Computed values

## amorphous In-Ga oxide (In:Ga = 2:1), Ga atom (bonded to 5 O at 1.86 to 2.01 Å), defect-free, quenched sample 8
r²SCAN results
remark: such values missed their lab check; a learned potential made the glass
⁷¹Ga quadrupole coupling constant (C_Q): -9.5 MHz
EFG tensor asymmetry: 0.39

## selenium-doped SnO₂ (space group P42/mnm) with 3.12% of the oxygen substituted (1.7×10²¹ dopant atoms/cm³), neutral dopants repeated periodically, r2SCAN lattice constants of the undoped host, site symmetry m (Cs), SOC neglected
r²SCAN results
remark: not checked against measurements; another form is close in energy, and other methods may prefer it
computed mean position of the lowest impurity band within the gap above E_VBM: 0.32 eV
computed bottom of the lowest impurity band in the gap, above the valence band edge: 0.20 eV
computed upper edge of the lowest in-gap impurity band above the VBM: 0.44 eV
lowest gap impurity band occupation: 100 %
PDOS weight on Se of the lowest in-gap impurity state: 24 %
localization on the atoms neighbouring Se of the lowest in-gap impurity band: 10 %

## a-InGaZnO (In:Ga:Zn = 1:4:1), O atom (bonded to 2 In and 1 Ga; 3.60 Å from the defect) at interstitial H (charge -1; as a hydroxyl; nearest metals Ga at 2.4 Å, Ga at 2.5 Å, In at 2.5 Å, Ga at 3.3 Å and Ga at 3.5 Å)
LAK on r2SCAN geometries results
remark: such values missed their lab check; a learned potential made the glass; the structure isn't a minimum in HSE06; metals trap two of the electrons, and in HSE06 such forms are almost never as stable as charge +1; includes a lasting rearrangement of the glass
C_Q(¹⁷O): 4.96 MHz

## NiAl (nickel monoaluminide) [Pm3̄m, cubic], tin atoms randomly occupying aluminum lattice sites, 25.0 defects per 100 lattice sites, i.e. 50% of the Al sublattice
r2SCAN on PBEsol geometries results
remark: the lattice partly rebuilt itself on relaxing; a cell changed shape, which a film might not allow
DOS at EF: 0.33 states/(eV atom)

## reaction Ru(C6H6)(chd)* → Ru(C6H6)* + chd* on Ru(10-15) precovered with 1.2 chd per nm², 1.69 nm² cell, chd: 1,3-cyclohexadiene
rev-vdW-DF2 results
remark: DFT didn't follow the whole path
transition-state Ru–C bond length for the bond being broken: 2.18 Å
ν‡ (magnitude of the imaginary frequency, fixed slab): 235 1/cm
transition-state net Bader charge of the adsorbate: -0.48 e
E_ZPE(TS) − E_ZPE(IS): -0.01 eV

## decomposition of MoOCl₄* to MoCl₄* + O* over silicon-terminated tetragonal MoSi₂(112) with preadsorbed iodine (5.6 atoms/nm²), lateral cell area: 1.24 nm²
RPBE//rev-vdW-DF2 results
remark: the barrier may be too high, as the path starts above the reactants' lowest state; the surface itself rearranges; the layer rearranges into a higher form than its reference, and a lower one may exist; the search may have missed a lower arrangement of the layer; it binds differently on the clean surface; the clean surface's value is doubtful
ETS(covered) − ETS(clean), both relative to the gas phase: 3.99 eV

## otherwise clean InSb(110), reaction CH3* + H* → CH4(g) (recombinative desorption) at two bonded surface atoms (In-CH3 and Sb-H), 1.80 nm² cell
ωB97M-V//r2SCAN+rVV10 results
remark: r2SCAN+rVV10 missed its lab check on barriers
reaction barrier: 1.64 eV
Eb,rev referenced to the adsorbed products: 2.43 eV

## MgO (magnesium oxide) [Fm3̄m, cubic], B_Mg-Sc_Mg, charge +2, Cs symmetry, local vibrational mode: the 2nd highest of 4
r²SCAN results
remark: its lab check passed, but had no case like this
harmonic vibrational frequency: 1144 1/cm
harmonic wavenumber ν̃ after ¹¹B → ¹⁰B isotope substitution of the defect boron atom: 1186 1/cm
harmonic vibrational frequency with ¹⁸O substituted for ¹⁶O at an O site 1.41 Å from the defect B atom: 1136 1/cm

## monoclinic ZrO2 [P21/c], C on O's site, on the O site with 3 Zr neighbours at a mean 2.09 Å, net spin 1 μB at charge +3 and 2 μB at charge +2
HISS results
remark: it has rearranged away from the named sites; one charge is never the lowest (negative U); the spin is unsure; other motions may carry the capture; the carrier changes its orbital on the way; one vibration describes it poorly; the host also self-traps holes; from an extrapolated curve; such barriers missed their lab check, and real ones can be far lower
Marcus barrier for hole capture in charge state +2: 0.01 eV

## In3AlAs4 [P-43m], Br on As's site, an ordered alloy, in the growth that favours it most, with chemical potentials relative to the elements of -1.55 eV for Br and -0.72 eV for As
r2SCAN+rVV10 with HSE06 band edges + a hydrogenic model with r2SCAN's band mass results
remark: not checked against measurements
E_form at the VBM (q = +1): 0.94 eV
E_form at the VBM (q = 0): 1.97 eV

## a-InGaZnO (In:Ga:Zn = 5:1:3), Ga atom (bonded to 4 O; 2.71 Å from the defect) at interstitial H (charge -1; as a hydroxyl; nearest metals In at 2.5 Å, In at 2.6 Å, In at 2.6 Å, Ga at 2.7 Å and Zn at 3.0 Å)
HSE06 on r2SCAN geometries results
remark: such values missed their lab check; a learned potential made the glass; it may ionize in a larger cell; metals trap two of the electrons, and in HSE06 such forms are almost never as stable as charge +1
⁷¹Ga quadrupole coupling constant (C_Q): 12.5 MHz

## dissociation of adsorbed SiF₂ into adsorbed SiF and F on Ir(100)
RPBE//rev-vdW-DF2 results
reaction barrier measured from the adsorbed reactant: 0.96 eV
ETS relative to the gas-phase reactant: -1.90 eV

## beta-Si3N4 [P63/m], Ge on Si's site next to Ge on Si's site, charge -1, spin 1/2, about C1 symmetry
PBEsol on HSE06 geometries results
remark: this charge is never the stable one
N↑ − N↓ summed over all Ge atoms: 0.31 electrons
N↑ − N↓ summed over all N atoms: 0.49 electrons
N↑ − N↓ summed over all Si atoms: 0.19 electrons

## Si0.5Ge0.5(100)-(2×1), with one H on each dimer atom, then modified (added O: 13.1 per nm²), recoil ejection of Si(OH)2 from the surface, kick along the outward normal to the group Si(OH)2 as a whole, which has 2 Si-O bonds to the surface and whose Si lies 1.80 Å below the highest atom, 1.22 nm² cell at 0 K
r2SCAN molecular dynamics results
remark: not checked against measurements; may be off, as the trajectory didn't conserve energy well; the threshold for a recoil of one of its atoms alone could be quite different
recoil ejection threshold for Si leaving as SiO(OH)₂: 11.9 eV

## amorphous ternary oxide containing indium and gallium in a mole ratio of 1 to 5, O atom (of those within 4 Å) whose 1s level changes most at an O vacancy (charge +2)
r2SCAN with a full core hole results
remark: such values missed their lab check; a learned potential made the glass; some sites aren't minima in HSE06; most sites include a lasting rearrangement of the glass
first-moment (centroid) shift ΔE of the O K-edge absorption versus the same atom in the defect-free host, mean for 38 sites: -0.25 eV
O K-edge XANES centroid shift vs. the same atom without the defect (min of 38 sites): -0.76 eV
shift in the center of gravity of the O K-edge absorption spectrum relative to the same atom in the defect-free structure, highest value among 38 sites: 0.27 eV
site-to-site variation in the centroid shift of the oxygen K-edge absorption spectrum (1σ, 38 sites): 0.25 eV
shift of the O K-edge absorption centroid relative to the same atom without the defect, mean over the 4 sites bonded to 2 Ga: -0.47 eV
shift of the O K-edge absorption centroid relative to the same atom without the defect, mean over the 20 sites bonded to 3 Ga: -0.23 eV

## clean GaAs(110), F atom (bonded to As of the surface) of reacted ClF3 (split into Cl (on As), F (on As) and 2 × F (on Ga)), surface concentration Γ = 0.74 nm⁻²
HSE06 ΔSCF on r2SCAN+rVV10 geometries results
remark: not checked against measurements; other products may be lower
F 1s chemical shift referenced to gas-phase ClF₃, mean of 3 F bonded to Cl: -4.08 eV